Simulation summary

1. F_O in amorphous In-Ga-Zn-O (In:Ga:Zn = 2:3:1), on a threefold-coordinated O site with Ga (1.86, 1.87 Å) and In (2.30 Å) neighbors in the pristine host: HSE06 (relaxed in HSE06) (remark: a learned potential made the glass; not checked against measurements; one site in one model; includes a lasting rearrangement of the glass) Fermi level, counted upwards from the conduction band minimum, at which the ion takes two electrons and parts into a neutral O vacancy and a distant ion (charge +1) 0.61 eV
2. W(CO)6 on θ-TaN(0001) with a full NH layer in place of the next N layer, molecular adsorption, coverage 1.12 nm⁻²: r²SCAN+rVV10 (remark: an idealized termination) deformation energy of the surface 0.00 eV, deformation energy of the adsorbate 0.02 eV, interaction energy of the deformed adsorbate and surface -0.47 eV, nonlocal dispersion term of the adsorption energy -0.40 eV
3. gaseous TaF5(NH3), name: amminepentafluorotantalum: binary-encounter-Bethe (BEB) theory on G0W0 levels//ωB97X-D3(BJ) (remark: not checked against measurements) peak total electron-impact ionization cross section 12.6 Å², electron energy at the peak of the ionization cross section 110 eV
4. reduction half-reaction [SnCl2(OH)2(H2O)2] + 2 H⁺ + 2 e⁻ ⇌ [SnCl2(H2O)] + 3 H2O in aqueous solution: ωB97M-V/SMD//B3LYP-D4 with 12 explicit outer waters plus a DLPNO-CCSD(T) correction found without them (remark: the method's mean absolute error on like measurements is 0.08 V) standard reduction potential vs SHE 0.18 V
5. β-silicon nitride, antisite Si on the N sublattice paired with substitutional B on the Si site, charge +1, spin 1/2, on the N site with 3 Si at a mean 1.73 Å, about C1 symmetry, nucleus: Si with 4 N at 1.71 to 1.86 Å, 2.83 Å from the atom with the most spin: DD-PBE0 on HSE06 geometries net spin on the atom (in its Voronoi cell) 0.008 electrons
6. bare Ti(0001), surface Ti atom (bonded to 9 Ti, and to 2 O and 3 C of the adsorbate; level with the adsorbate-free surface's top heavy atom) beside reacted Mo(CO)6 (split into C4MoO4 (on Ti), C (on Ti), O (on Ti) and CO (on Ti)), coverage 0.84 per nm²: RPBE ΔSCF on r²SCAN+rVV10 geometries (remark: its lab check passed, but had no case like this; other products may be lower) core-level Ti 2p3/2 binding energy (from the Fermi level, calibrated to one measured line) 453.81 eV, core-level Ti 2p3/2 binding-energy shift (relative to the substrate's own line) 0.07 eV
7. prereaction complex for gas-phase formation of MoH(C6H6)I(CO)2 from Mo(C6H6)(CO)2 and HI by oxidative addition (OA), singlet spin state: ωB97M-V//ωB97X-D3(BJ) (remark: not checked against measurements) enthalpy at 298 K relative to the separated reactants -79.3 kJ/mol
8. substrate-free Hf0.5Zr0.5O2 film 6 cation layers thick, cut parallel to the (001) plane of the monoclinic P21/c crystal, Hf and Zr in alternate planes, 2×1 cell, bare, doped with 1 La for Hf and 1 interstitial H per 53 Å² cell, dopants in the second cation layer at the face with the lower vacuum level before doping: r²SCAN on r²SCAN+rVV10 geometries (remark: not checked against measurements; includes a move of the H to the surface) solution energy (taking up hexagonal La2O3 and H2O and giving off monoclinic HfO2) 0.228 eV per La, change on doping in the vacuum-level step (face with the higher vacuum level before doping minus face with the lower vacuum level before doping) 0.30 eV
9. Si2N2O (Cmc21), B on Si's site next to O on N's site, charge 0, C1 symmetry, atom: the defect's B, with 1 O and 2 N as neighbours: r2SCAN meta-GGA on-site force constant (stiffest axis, with all other atoms held) 42.4 eV/Å², on-site force constant (middle axis, with all other atoms held) 34.5 eV/Å², on-site force constant (softest axis, with all other atoms held) 14.6 eV/Å²
10. the reaction SiH3N(CH3)2* → N(CH3)2* + SiH3* on Si-terminated C54-TiSi2(111) precovered with 17.6 Ti per nm², 1.36 nm² cell: r²SCAN+rVV10//rev-vdW-DF2 (remark: the same calculation in rev-vdW-DF2 missed its lab check on clean surfaces' barriers; the program warned about an electronic state; an adsorbed state may be short-lived; it may split as it lands) activation barrier from the adsorbed reactant 0.20 eV
11. reaction Si2Cl6* → 2 SiCl3* on Ni/Si-terminated NiSi(111) precovered with 1.9 (EtCp) per nm², slab cell with a surface area of 1.54 nm²: r²SCAN+rVV10//rev-vdW-DF2 (remark: the same calculation in rev-vdW-DF2 missed its lab check on clean surfaces' barriers; a lower path, on which other bonds change too, may exist; no saddle, and the path may rise further) energy of the proposed path's top above the adsorbed reactant 1.64 eV, energy of the proposed path's top relative to the gas-phase reactant 1.02 eV
12. a single Mn adatom on Ir(111) under 1.5% of biaxial tension: transition-state theory on r²SCAN+rVV10 (remark: not checked against measurements) rate per path of hopping in the easiest direction (25 °C) 1.1e+09 s⁻¹, rate per path of hopping in the easiest direction (100 °C) 5.2e+09 s⁻¹, rate per path of hopping in the easiest direction (250 °C) 3.1e+10 s⁻¹, rate per path of hopping in the easiest direction (400 °C) 8.2e+10 s⁻¹
13. bare Au(111), ordered monolayer of the thiol C6H5F9S (R-SH → RS* + ½ H2, R = 1H,1H,2H,2H-perfluorohexyl), 2.29 molecules per nm², 1 per cell: rev-vdW-DF2 (remark: not checked against measurements; without the herringbone reconstruction) work function of the uncoated surface 5.48 eV
14. beta-Ga2O3 (C2/m), S on O's site next to a vacancy of O, in the lowest form on its migration path: DD-r²SCAN (remark: a rival form or path lies close; not checked against measurements) relaxation volume (charge 0) 6.8 Å³
15. polar Pca2₁ phase of ZrO2 with 3.12 cat.% Be and compensating vacancies on 1.56% of O sites, film orientation (001), biaxial strain +2%, one Zr31BeO63 SQS, switching path: uniform, polar ↔ spacer layer swap: r²SCAN+rVV10 (remark: not checked against measurements; the path passes a structure below both polar states) switching barrier 20.3 meV per formula unit
16. gaseous TaCl(OMe), name: chloro(methoxo)tantalum: binary-encounter-Bethe (BEB) theory on G0W0 levels//ωB97X-D3(BJ) (remark: not checked against measurements; a ground state's spin is unsure; spin-contaminated) peak total electron-impact ionization cross section 14.2 Å², electron energy at the peak of the ionization cross section 68 eV